Simulation summary

With RPBE, we obtain for the (110) surface of L21 AlCrFe₂ a RPBE adsorption energy of H of -0.66 eV, a CH₃ adsorption energy (RPBE) of 0.45 eV and a RPBE adsorption energy of H relative to that of CH₃ of -1.11 eV.

Calculations on the (11-20) surface of NiAs-type BiPt with RPBE yield a RPBE adsorption energy of H of -0.18 eV, an OH adsorption energy (RPBE) of 0.69 eV and a RPBE adsorption energy of H relative to that of OH of -0.88 eV.

Calculations on the (105) surface of Pt₃Rh₂ (I4/mmm) with RPBE yield a RPBE adsorption energy of H of -0.42 eV, a RPBE adsorption energy of S of -1.951 eV and a RPBE adsorption energy of H relative to that of S of 1.53 eV.

Calculations on the (11-1) surface of Ga₂Mg₇Pd₂ (C2/m) with RPBE yield a RPBE adsorption energy of H of -0.06 eV.

With RPBE, we obtain for the (210) surface of NbPdSi (Pnma) a RPBE adsorption energy of H of -0.43 eV, a RPBE adsorption energy of S of -1.892 eV and a RPBE adsorption energy of H relative to that of S of 1.46 eV.

With RPBE, we obtain for the (01-12) surface of Fe2Co3Si (P-3m1) (slab: large) a RPBE adsorption energy of H of -0.55 eV, a RPBE adsorption energy of N of -0.32 eV and a RPBE adsorption energy of H relative to that of N of -0.226 eV.

With RPBE, we obtain for the (131) surface of BaPdSb₂ (Cmcm) a RPBE adsorption energy of H of 0.30 eV, a RPBE adsorption energy of S of -0.751 eV and a RPBE adsorption energy of H relative to that of S of 1.05 eV.

Calculations on the (001) surface of Cr3S4-type FeTi2S4 (C2/m) with RPBE yield a RPBE adsorption energy of H of 0.68 eV.

Calculations on the (102) surface of chalcopyrite AgInSe2 (I-42d) with RPBE (remark: relaxed again to a volume 10% larger than its try's) yield a RPBE adsorption energy of H of 0.34 eV.

Calculations on the (111) surface of FeIr₇ (Fm-3m) (slab: large) with RPBE yield a RPBE adsorption energy of H of -0.41 eV, a CO adsorption energy (RPBE) of -1.919 eV and a RPBE adsorption energy of H relative to that of CO of 1.50 eV.

Calculations on the (130) surface of Ti4GeN2 (Cmcm) with RPBE yield a RPBE adsorption energy of H of -1.08 eV.

With RPBE, we obtain for the (10-11) surface of MgRuB (P6222) (slab: large) a RPBE adsorption energy of H of -0.736 eV, a CO adsorption energy (RPBE) of -1.80 eV and a RPBE adsorption energy of H relative to that of CO of 1.07 eV.

Calculations on the (110) surface of Fe₁₃Ge₃ (Pm-3m) (slab: large) with RPBE yield a RPBE adsorption energy of H of -0.676 eV.

Calculations on DyCoSi2 (Cmcm) with RPBE yield a RPBE adsorption energy of H of -0.32 eV.

Calculations on the (023) surface of Cu₅K₂Te₅ (Cmcm) with RPBE (remark: relaxed again to a volume 9% larger than its try's) yield a RPBE adsorption energy of H of 0.31 eV, an OOH adsorption energy (RPBE) of 3.763 eV and a RPBE adsorption energy of H relative to that of OOH of -3.45 eV.

Calculations on the (010) surface of Co₂InTb₂ (Cmmm) with RPBE yield a RPBE adsorption energy of H of -0.58 eV.

With RPBE, we obtain for the (001) surface of TmMg7 (I4/mmm) a RPBE adsorption energy of H of -0.08 eV.

With RPBE, we obtain for the (001) surface of Y3AsTe3 (P21/m) a RPBE adsorption energy of H of 0.69 eV, an OH adsorption energy (RPBE) of 0.03 eV and a RPBE adsorption energy of H relative to that of OH of 0.66 eV.

Calculations on the (101) surface of La₃OZn (Imma) with RPBE yield a RPBE adsorption energy of H of -0.61 eV.

With RPBE, we obtain for the (0001) surface of BaP₂Pd₂Th (P6₃/mmc) a RPBE adsorption energy of H of -0.42 eV.

Calculations on the (20-1) surface of MnIr5 (P2/m) (slab: large) with RPBE yield a RPBE adsorption energy of H of -0.503 eV.

With RPBE, we obtain for the (112) surface of NiZn₃ (I4/mmm) (remark: relaxed again to a volume 8% larger than its try's) a RPBE adsorption energy of H of -0.05 eV, an OH adsorption energy (RPBE) of 0.12 eV and a RPBE adsorption energy of H relative to that of OH of -0.18 eV.

With RPBE, we obtain for the (0001) surface of B₂C₆Ca (P6/mmm) a RPBE adsorption energy of H of -0.15 eV.

With RPBE, we obtain for the (110) surface of AlTe₈V₄ (F-43m) a RPBE adsorption energy of H of 0.15 eV, a RPBE adsorption energy of Cl of -0.84 eV and a RPBE adsorption energy of H relative to that of Cl of 0.99 eV.